At the rev-vdW-DF2 level, In in place of one Ru atom 2.2 Å below the Ru/Si-terminated CsCl-type RuSi(110) surface (remark: this method missed its lab check on pure metals) shows a formation energy of substitutional In at the Ru site relative to InH3(g) − 3/2 H2(g) and Ru(s) of 1.25 eV and an energy of the impurity at this site relative to the same kind of site 4.2 Å deep (negative means more stable here) of -0.97 eV.
According to RPBE on rescaled rev-vdW-DF2 geometries, the IrAl(110) slab with one Pt atom substituted at the Ir site 0.3 Å below its Al/Ir-terminated surface (remark: the same calculation in rev-vdW-DF2 missed its lab check on pure metals) has a ΔE_sub (Pt from Pt(s), Ir to Ir(s)) of -0.63 eV and an energy of the impurity at this site relative to the same kind of site 4.4 Å deep (negative means more stable here) of -0.81 eV.
According to RPBE on rescaled rev-vdW-DF2 geometries, Si substituting for one Pd atom at a depth of 1.9 Å in Pd(100) (remark: the same calculation in rev-vdW-DF2 missed its lab check on pure metals) has a ΔE_sub (Si from Si(s), Pd to Pd(s)) of -1.95 eV and an energy of the impurity at this site relative to the same kind of site 3.9 Å deep (negative means more stable here) of -0.08 eV.
At the BEEF-vdW on rescaled rev-vdW-DF2 geometries level, Cl substituting for one Al atom in the top layer of Al/Co-terminated CoAl(110) (Cl shifts off the site during geometry optimization) (remark: the same calculation in rev-vdW-DF2 missed its lab check on pure metals) shows an incorporation energy of Cl in place of Al (Cl supplied by gaseous HCl minus ½ H2, displaced atom going to crystalline Al) of 1.37 eV and an energy of the impurity at this site relative to the same kind of site 4.1 Å deep (negative means more stable here) of -4.37 eV.
At the BEEF-vdW on rescaled rev-vdW-DF2 geometries level, Ru in place of one Si atom 4.4 Å below the Si-terminated tetragonal MoSi2(112) surface (Ru relaxes off the site) (remark: the same calculation in rev-vdW-DF2 missed its lab check on pure metals) shows a ΔE_sub (Ru from Ru(s), Si to Si(s)) of 2.52 eV.
According to RPBE on rescaled rev-vdW-DF2 geometries, C in place of one Ti atom 4.2 Å below the TiN(100) surface (off-site relaxation of C) (remark: the same calculation in rev-vdW-DF2 missed its lab check on pure metals; run without spin, though it may be magnetic) has a formation energy of substitutional C at the Ti site with respect to CH4(g) − 2 H2(g) and Ti(s) of 8.18 eV.
At the rev-vdW-DF2 level, B_Rh in RhSi(011) (structure type MnP, Si termination, depth 0.5 Å) (c > a > b cell setting, B does not stay on the site when relaxed) (remark: this method missed its lab check on pure metals) shows a formation energy of substitutional B at the Rh site relative to BH3(g) − 3/2 H2(g) and Rh(s) of 1.82 eV and an energy of the impurity at this site relative to the same kind of site 3.3 Å deep (negative means more stable here) of -0.55 eV.
According to rev-vdW-DF2, oxygen incorporated at one Si lattice site 0.6 Å beneath the Si-terminated (111) surface of TiSi2 (C54) (unit cell with a < b < c, O leaves the site during geometry optimization) (remark: this method missed its lab check on pure metals; the clean surface is partly reconstructed) has an E_f(O_Si) referenced to H2O(g) − H2(g) and solid Si of -0.52 eV and an energy of the impurity at this site relative to the same kind of site 4.4 Å deep (negative means more stable here) of -2.11 eV.
According to BEEF-vdW on rescaled rev-vdW-DF2 geometries, P substituting for one Pt atom at a depth of 4.6 Å in Pt(111) (remark: the same calculation in rev-vdW-DF2 missed its lab check on pure metals) has a formation energy of substitutional P at the Pt site relative to PH3(g) − 3/2 H2(g) and Pt(s) of -0.33 eV.
At the RPBE on rescaled rev-vdW-DF2 geometries level, a substitutional I atom in the top layer of W(110) (off-site relaxation of I) (remark: the same calculation in rev-vdW-DF2 missed its lab check on pure metals) shows an incorporation energy of I in place of W (I supplied by gaseous HI minus ½ H2, displaced atom going to crystalline W) of -0.68 eV and an energy of the impurity at this site relative to the same kind of site 4.4 Å deep (negative means more stable here) of -6.05 eV.
At the rev-vdW-DF2 level, Sb-substituted Al3Ti(110) (Al-terminated, one Al → Sb, site depth 5.4 Å) (remark: this method missed its lab check on pure metals) shows a formation energy of substitutional Sb at the Al site relative to SbH3(g) − 3/2 H2(g) and Al(s) of -1.19 eV.
At the BEEF-vdW on rescaled rev-vdW-DF2 geometries level, H in place of one Si atom 4.6 Å below the Si-terminated NiSi2(111) surface (H sits at the side of the vacancy, whose formation is included) (remark: the same calculation in rev-vdW-DF2 missed its lab check on pure metals) shows a substitution energy (H taken from gaseous ½ H2, Si returned to solid Si) of 1.17 eV.
According to r2SCAN+rVV10 on rescaled rev-vdW-DF2 geometries, the B_Al defect 4.2 Å beneath the Al/Ni-terminated (110) surface of NiAl (remark: the same calculation in rev-vdW-DF2 missed its lab check on pure metals) has a formation energy of substitutional B at the Al site relative to BH3(g) − 3/2 H2(g) and Al(s) of 1.25 eV.
According to RPBE on r2SCAN geometries, substitutional W on the Ta site in amorphous Ir45Ta55 (site-averaged) (remark: not checked against measurements; a learned potential made the glass; only 2 sites gave a value) has a substitution energy relative to bulk W and bulk Ta of 0.29 eV.
At the RPBE on rescaled rev-vdW-DF2 geometries level, the F_Ta defect 0.8 Å beneath the Si-terminated (10-12) surface of TaSi2 (off-site relaxation of F) (remark: the same calculation in rev-vdW-DF2 missed its lab check on pure metals; metastable, as the impurity lies lower away from the site) shows an incorporation energy of F in place of Ta (F supplied by gaseous HF minus ½ H2, displaced atom going to crystalline Ta) of 1.77 eV and an energy of the impurity at this site relative to the same kind of site 4.2 Å deep (negative means more stable here) of -2.84 eV.
At the BEEF-vdW on rescaled rev-vdW-DF2 geometries level, Zn in place of one Rh atom in the top plane of the Rh(100) surface (remark: the same calculation in rev-vdW-DF2 missed its lab check on pure metals) shows a ΔE_sub (Zn from Zn(s), Rh to Rh(s)) of -1.07 eV and an energy of the impurity at this site relative to the same kind of site 3.7 Å deep (negative means more stable here) of -0.66 eV.
According to r2SCAN+rVV10 on rescaled rev-vdW-DF2 geometries, C-substituted NbSi2(10-12) (Si-terminated, one Si → C, site depth 0.4 Å) (off-site relaxation of C) (remark: the same calculation in rev-vdW-DF2 missed its lab check on pure metals) has a formation energy of substitutional C at the Si site with respect to CH4(g) − 2 H2(g) and Si(s) of 3.08 eV and an energy of the impurity at this site relative to the same kind of site 4.1 Å deep (negative means more stable here) of -1.47 eV.
At the RPBE on rescaled rev-vdW-DF2 geometries level, B substituting for one Cu atom at a depth of 5.4 Å in Cu(100) (remark: the same calculation in rev-vdW-DF2 missed its lab check on pure metals) shows a formation energy of substitutional B at the Cu site relative to BH3(g) − 3/2 H2(g) and Cu(s) of 1.06 eV.
At the r2SCAN+rVV10 on rescaled rev-vdW-DF2 geometries level, the Pd_Ni defect 0.5 Å beneath the Ni/Si-terminated (111) surface of NiSi (c > a > b cell setting) (remark: the same calculation in rev-vdW-DF2 missed its lab check on pure metals) shows a substitution energy ΔE_sub (Pd source: solid Pd, Ni sink: bulk ferromagnetic Ni) of -0.17 eV and an energy of the impurity at this site relative to the same kind of site 4.0 Å deep (negative means more stable here) of -0.43 eV.
According to BEEF-vdW on rescaled rev-vdW-DF2 geometries, Sn_Al in RhAl(110) (top surface layer, Al/Rh-terminated) (remark: the same calculation in rev-vdW-DF2 missed its lab check on pure metals) has an energy to substitute tin for aluminum, with solid α-tin and solid aluminum as reservoirs of -0.02 eV and an energy of the impurity at this site relative to the same kind of site 4.3 Å deep (negative means more stable here) of -2.16 eV.
According to RPBE on rescaled rev-vdW-DF2 geometries, the Mg_Ni substitutional defect 0.7 Å beneath the Ni-terminated (100) surface of δ-Ni2Si (c > a > b cell setting, Mg does not stay on the site when relaxed) (remark: the same calculation in rev-vdW-DF2 missed its lab check on pure metals; the clean slab may be magnetic) has a substitution energy ΔE_sub (Mg source: solid Mg, Ni sink: bulk ferromagnetic Ni) of 0.33 eV.
At the RPBE on rescaled rev-vdW-DF2 geometries level, Cl-substituted CoSi2(111) (Si-terminated, one Si → Cl, site depth 6.1 Å) (remark: the same calculation in rev-vdW-DF2 missed its lab check on pure metals; the thin clean slab is slightly more stable with its upper planes slid) shows an incorporation energy of Cl in place of Si (Cl supplied by gaseous HCl minus ½ H2, displaced atom going to crystalline Si) of 3.62 eV.
At the rev-vdW-DF2 level, Mo-substituted RuAl(100) (Al-terminated, one Al → Mo, site depth 5.8 Å) (remark: this method missed its lab check on pure metals) shows a ΔE_sub (Mo from Mo(s), Al to Al(s)) of 0.61 eV.
At the r2SCAN+rVV10 on rescaled rev-vdW-DF2 geometries level, the Br_Zr defect 4.6 Å beneath the Si-terminated (021) surface of ZrSi2 (axes c < a < b, Br relaxes off the site) (remark: the same calculation in rev-vdW-DF2 missed its lab check on pure metals; a host atom moved far off its site) shows an incorporation energy of Br in place of Zr (Br supplied by gaseous HBr minus ½ H2, displaced atom going to crystalline Zr) of 5.77 eV.